Calculated properties

Crystal & Space group & Case & Method & Remark & Result \\
\hline
HfTiC$_{2}$ (hafnium titanium carbide) & P4/mmm & (110) surface, 8.9 Å thick layer & r2SCAN & - & average DOS within approximately ±0.2 eV of the Fermi level 0.143 states/eV per atom \\
RhSi (rhodium silicide) & P2$_{1}$/c & (010) surface, 9.2 Å thick layer & SCAN & - & average DOS within approximately ±0.2 eV of the Fermi level 0.277 states/eV per atom \\
SnZrSe$_{2}$S$_{2}$ & P2/m & ultrathin sheet, 2 ML & LDA & - & average DOS within approximately ±0.2 eV of the Fermi level 0.189 states/eV per atom \\
(10-10)-oriented intermetallic Ag$_{2}$In$_{3}$ surface & P-3m1 & 12.2 Å thick layer & PBEsol & - & average DOS within approximately ±0.2 eV of the Fermi level 0.479 states/eV per atom \\
AuCuSb$_{2}$ (gold copper antimonide) & P-3m1 & - & PBE+SOC & - & average DOS within approximately ±0.2 eV of the Fermi level 0.426 states/eV per atom; average v$_{F}$ 7.394 10⁵ m/s \\
KNi$_{2}$Se$_{2}$ (potassium nickel selenide) & I4/mmm & (100) surface, 5.8 Å thick layer & PBEsol & - & average DOS within approximately ±0.2 eV of the Fermi level 1.151 states/eV per atom \\
(100)-oriented Pd$_{2}$GeSi surface & Pmn2$_{1}$ & 3.5 Å thick layer & PBE & - & average DOS within approximately ±0.2 eV of the Fermi level 0.425 states/eV per atom \\
BeGeAs$_{2}$ & P3m1 & - & PBEsol & - & average DOS within approximately ±0.2 eV of the Fermi level 0.075 states/eV per atom \\
(110)-oriented MoGeSi surface & C2/m & 6.0 Å thick layer & PBEsol & - & average DOS within approximately ±0.2 eV of the Fermi level 0.659 states/eV per atom \\
(10-11)-oriented intermetallic Mg$_{3}$Cd surface & P6$_{3}$/mmc & 11.0 Å thick layer & LDA (VWN) & doubtful & average DOS within approximately ±0.2 eV of the Fermi level 0.500 states/eV per atom \\
TiS$_{2}$ (titanium sulfide) & P-3m1 & - & WC & doubtful & average DOS within approximately ±0.2 eV of the Fermi level 0.193 states/eV per atom \\
InAgSTe & R3m & - & PBE+D3(BJ) & - & average DOS within approximately ±0.2 eV of the Fermi level 0.364 states/eV per atom; average v$_{F}$ 5.236 10⁵ m/s \\
(001)-oriented rocksalt HfN surface & - & 6.8 Å thick layer & PW91 & - & average DOS within approximately ±0.2 eV of the Fermi level 0.341 states/eV per atom \\
Ru & - & - & RPBE & - & average DOS within approximately ±0.2 eV of the Fermi level 0.818 states/eV per atom; average v$_{F}$ 6.680 10⁵ m/s \\
Ni2GaSb & Pmn21 & (100) surface, 5.4 Å film & LDA & - & average DOS within approximately ±0.2 eV of the Fermi level 0.670 states/eV per atom \\
(110)-oriented intermetallic PtAl surface & P4/mmm & 11.4 Å thick layer & PBE & - & average DOS within approximately ±0.2 eV of the Fermi level 0.295 states/eV per atom \\
(110)-oriented intermetallic NiCuAl$_{2}$ surface & P4/mmm & 8.2 Å thick layer & PBE & - & average DOS within approximately ±0.2 eV of the Fermi level 0.368 states/eV per atom \\
TaMoS$_{4}$ (tantalum molybdenum sulfide) & Pmmn & ultrathin sheet, 2 ML & LDA & - & average DOS within approximately ±0.2 eV of the Fermi level 0.446 states/eV per atom \\
Pd & Fm-3m & (001) surface, 9.8 Å film & r²SCAN+SOC & - & average DOS within approximately ±0.2 eV of the Fermi level 1.913 states/eV per atom \\
WNbS$_{2}$Se$_{2}$ & Cm & ultrathin sheet, 1 monolayer & r²SCAN+D3(BJ) & - & average DOS within approximately ±0.2 eV of the Fermi level 0.464 states/eV per atom \\
NbW2SiGe5 & Cm & - & LDA & - & average DOS within approximately ±0.2 eV of the Fermi level 0.316 states/eV per atom \\
β-tin Si & I41/amd & (001) surface, 8.6 Å film & PBEsol & doubtful & average DOS within approximately ±0.2 eV of the Fermi level 0.523 states/eV per atom \\
TaS$_{2}$ (tantalum sulfide) & R-3m & ultrathin sheet, 2 ML & PBE+D3(BJ) & - & average DOS within approximately ±0.2 eV of the Fermi level 0.487 states/eV per atom \\
PtPdGe2 & Pmc21 & - & r2SCAN & - & average DOS within approximately ±0.2 eV of the Fermi level 0.229 states/eV per atom \\
(100)-oriented intermetallic Ag$_{2}$NiSn surface & P4/nmm & 8.4 Å thick layer & PBEsol & doubtful & average DOS within approximately ±0.2 eV of the Fermi level 0.392 states/eV per atom \\
TiRu2Cu & P4/mmm & (110) surface, 4.3 Å film & PW91 & - & average DOS within approximately ±0.2 eV of the Fermi level 0.960 states/eV per atom \\
SnGe$_{2}$ (tin germanide) & Imm2 & - & PBE+D3 & doubtful & average DOS within approximately ±0.2 eV of the Fermi level 0.057 states/eV per atom \\
AgInSe$_{2}$ (silver indium selenide) & P4/nmm & (100) surface, 3.9 Å thick layer & r2SCAN & - & average DOS within approximately ±0.2 eV of the Fermi level 0.162 states/eV per atom \\
(11-20)-oriented Hf$_{2}$NP surface & R-3m & 3.4 Å thick layer & PBE & - & average DOS within approximately ±0.2 eV of the Fermi level 0.668 states/eV per atom \\
WRuO4 & Cmmm & (010) surface, 6.8 Å film & PBEsol & - & average DOS within approximately ±0.2 eV of the Fermi level 0.549 states/eV per atom \\
HfTa$_{2}$Si$_{6}$ (hafnium tantalum silicide) & C222 & - & LDA & - & average DOS within approximately ±0.2 eV of the Fermi level 0.211 states/eV per atom \\
CoPdGe & P4/nmm & (100) surface, 7.1 Å film & optB88-vdW & - & average DOS within approximately ±0.2 eV of the Fermi level 1.067 states/eV per atom; spin polarization near E$_{F}$ -57.67 %; maximum spin magnetic moment on a single atom 0.979 Bohr magnetons \\